Calculated properties

Formula & Space group & Theory & Calculated smallest direct gap [eV] \\
\hline
ordered In$_{0.5}$Al$_{0.5}$P$_{0.5}$As$_{0.5}$ & Pmm2 & DFT-PBEsol & 1.034 \\